## pristine Ir(111), C atom (bonded to 2 H, N and C; C-N 1.46 Å, C-C 1.52 Å) of intact adsorbed Zr(NEtMe)4, surface coverage 0.63 nm⁻²
r2SCAN on r2SCAN+rVV10 geometries results
C Bader charge (ground state): 0.35 e
Bader atomic charge q(C) in the core-hole final state, hole charge counted: -0.77 e
adsorbate Bader electron gain in the core-hole state (overstates charge transfer): 0.47

## pristine Ta(110), C atom (bonded to O and 2 C, and to 2 Ta of the surface) of intact adsorbed acetylacetone (enol), surface coverage 0.81 nm⁻²
r2SCAN on r2SCAN+rVV10 geometries results
C Bader charge (ground state): 0.09 e
Bader atomic charge q(C) in the core-hole final state, hole charge counted: -0.70 e
adsorbate Bader electron gain in the core-hole state (overstates charge transfer): 0.74

## clean NiSi(010) surface (indexed in Pnma with b as the shortest axis), C atom (bonded to 3 C and O) of intact adsorbed tBuOH, surface coverage 0.89 nm⁻²
r2SCAN on r2SCAN+rVV10 geometries results
remark: the thin slab distorts; the surface is metastable, as it has a lower form
C Bader charge (ground state): 0.35 e
Bader atomic charge q(C) in the core-hole final state, hole charge counted: -0.65 e
adsorbate Bader electron gain in the core-hole state (overstates charge transfer): 0.52

## Ru(0001), with a quarter layer of O in hcp hollows (2×2), C atom (in C12H9Co2O6; bonded to O and Co, and to O and Ru of the surface) of reacted dicobalt hexacarbonyl tert-butylacetylene (split into C12H9Co2O6 (on O and Ru) and H (on Ru)), coverage 0.57 per nm²
r2SCAN on r2SCAN+rVV10 geometries results
remark: other products may be lower
C Bader charge (ground state): 1.38 e
Bader atomic charge q(C) in the core-hole final state, hole charge counted: 0.35 e
adsorbate Bader electron gain in the core-hole state (overstates charge transfer): 1.40